Computed values

| Crystal | Case | Theory | Remark | Result |
|---|---|---|---|---|
| thermal ALD of Ti5Si3 on Si/Ti-terminated Ti5Si3(0001) from Ti(N(CH3)2)2Cl2, then Si2H6 | doses: 10 Pa for 2 s then 100 Pa for 10 s, with 5 s purges | a mean-field microkinetic model on r²SCAN+rVV10//rev-vdW-DF2 (worse than guessing on published processes) | this model missed its lab check; growth from the precursor alone may be false; the model has no sink for the precursor's carbon, so any that stays limits growth; no growth of Ti5Si3; that may be false, as this functional puts deposition too far uphill; not yet steady | net Si growth per cycle at 200 °C 0.079 atoms/nm²; net Ti growth per cycle at 200 °C 0.039 atoms/nm² |
| thermal ALD of TiSi2 on Si/Ti-terminated C54-TiSi2(131) (axes a < b < c) from Ti(N(CH3)2)4, then Si2H6 | doses: 10 Pa for 2 s then 100 Pa for 10 s, with 5 s purges | a mean-field microkinetic model on optB88-vdW//rev-vdW-DF2 (worse than guessing on published processes) | this model missed its lab check; the model has no sink for the precursor's carbon, so any that stays limits growth; saturation is unsure, as dense layers rebuild the surface; no growth of TiSi2, with solid C favoured; that may be false, as this functional puts deposition too far uphill | net Si growth per cycle at 200 °C 0.00 atoms/nm²; net Ti growth per cycle at 200 °C 0.00 atoms/nm²; net Si growth per cycle at 300 °C 0.00 atoms/nm²; net Ti growth per cycle at 300 °C 0.00 atoms/nm²; net Si growth per cycle at 400 °C 0.00 atoms/nm²; net Ti growth per cycle at 400 °C 0.00 atoms/nm² |